Q: What does r2SCAN+rVV10 with HSE06 band edges give for R-3m NaTlO2(10-11) on Fd-3m Si(111), fit 2?
A: The valence band offset ΔEv (positive if lower in the substrate) is -1.77 eV and the conduction band offset ΔEc (positive if lower in the substrate) is -1.06 eV.

Q: What does r2SCAN meta-GGA give for MgIn2GeN4 (I-42m, No. 121)?
A: The shear modulus G is 70 GPa and the Young's modulus E is 181 GPa.

Q: What does r2SCAN meta-GGA give for a-SiO2/a-HfO2 (oxide layer: 75% Ag + 25% Ge) (remark: a learned potential made the glass)?
A: The threshold voltage shift ΔVth is -0.781 V, the thickness increment Δt is 2.10 angstrom and the excess energy per cation over the crystalline oxide is 0.024 eV.

Task: estimate the r2SCAN+rVV10 result for Fm-3m Au(100) on Fm-3m VN(100), fit 2.
Answer: ideal work of separation (W_sep) 1.42 J m⁻², d_min (film–substrate) 2.47 angstrom and contact potential difference Φ(film) − Φ(substrate) 1.46 eV

Task: estimate the r2SCAN+rVV10 result for I-42d CuAlS2(101) on R-3m B6As(01-12).
Answer: ideal work of separation (W_sep) 1.68 J m⁻², d_min (film–substrate) 1.84 angstrom and interfacial dipole 0.351 eV

Task: estimate the r2SCAN+rVV10 result for Pbam Y4C5(010) on F-43m InP(110) (remark: this method failed a lab check: work of separation).
Answer: ideal work of separation (W_sep) 1.43 J m⁻²

Task: estimate the r2SCAN+rVV10 with HSE06 band edges result for a bilayer with SbI3 on top of PtSeTe.
Answer: conduction band offset ΔEc (positive if lower in the bottom layer) -0.302 eV

Task: estimate the r2SCAN meta-GGA result for hexagonal Pd2Si.
Answer: compression modulus 192 GPa

Task: estimate the r2SCAN+rVV10 with HSE06 band edges result for the F-43m InP(110)/Amm2 BaTiO3(100) heterojunction, fit 2.
Answer: valence band offset ΔEv (positive if lower in the substrate) 2.04 eV and conduction band offset ΔEc (positive if lower in the substrate) -0.0892 eV

Task: estimate the r2SCAN+rVV10 with HSE06 band edges result for the F-43m GaP(110)/F-43m AlP(110) heterojunction.
Answer: valence band offset ΔEv (positive if lower in the substrate) 0.676 eV and conduction band offset ΔEc (positive if lower in the substrate) 0.623 eV
Experimentally, the interface of AlP with GaP (zincblende) has a valence band offset of 0.55 eV (GaP's edge is the higher).

Q: What does r2SCAN+rVV10 with HSE06 band edges give for the F-43m CdS(110)/Cmc21 BaMgF4(010) heterojunction, fit 2?
A: The valence band offset ΔEv (positive if lower in the substrate) is 4.02 eV and the conduction band offset ΔEc (positive if lower in the substrate) is -3.33 eV.

Q: What does r2SCAN meta-GGA give for KBa3N (P63/mmc, No. 194)?
A: The total magnetic moment per atom is 0.00 μB per atom.

Q: What does r2SCAN+rVV10 give for Pnma Ni2Si(001) on Fm-3m Pb(100)?
A: The ideal work of separation (W_sep) is 2.02 J m⁻², the d_min (film–substrate) is 2.55 angstrom and the contact potential difference Φ(film) − Φ(substrate) is 0.896 eV.

Task: estimate the r2SCAN+rVV10 result for I41/amd HfSiO4(110) on P42/mnm TiO2(100), fit 2.
Answer: ideal work of separation (W_sep) 2.04 J m⁻², d_min (film–substrate) 1.94 angstrom and interfacial dipole 0.299 eV

Q: What does HSE06 + SOC give for In0.3125Al0.6875N/In0.3125Al0.4375Ga0.25N on ZnO(0001)?
A: The theoretical band gap Eg of the second layer is 2.77 eV.

Task: estimate the r2SCAN+rVV10 with HSE06 band edges result for a Pm-3m VIr3(100)/Cmce Bi2TeO6(010) stack (remark: this method failed a lab check: a barrier's change between two metals on one substrate).
Answer: electron barrier height 0.178 eV and hole barrier height 2.79 eV